DFT results

the transition state of the gas-phase ligand exchange ZrF4 + SiH2Cl2 → ZrHF3 + SiHCl2F (singlet path, step 2 of 2) was studied in ωB97X-D3(BJ), where its Zr–F separation for the bond that undergoes scission in the reaction equals 2.42 angstrom, its Mayer bond order for the zirconium–fluorine bond that undergoes cleavage in the reaction equals 0.15, its Si–H separation for the bond that undergoes scission in the reaction equals 2.35 angstrom, its Mayer bond order for the silicon–hydrogen bond that undergoes cleavage in the reaction equals 0.11, its Zr-H bond distance (bond that forms during the reaction) equals 1.88 angstrom and its Mayer bond index of the Zr-H bond that the reaction creates equals 0.83.